Simulation summary

We ran N12 on the (100) surface of PbSn2Te3 in Immm (4.5 Å film) and found that its electron affinity is 3.35 eV.
We ran r2SCAN meta-GGA on the Ag₂Au₈Sc(100) surface in #12 (14.3 Å film) and found that its work function is 4.31 eV.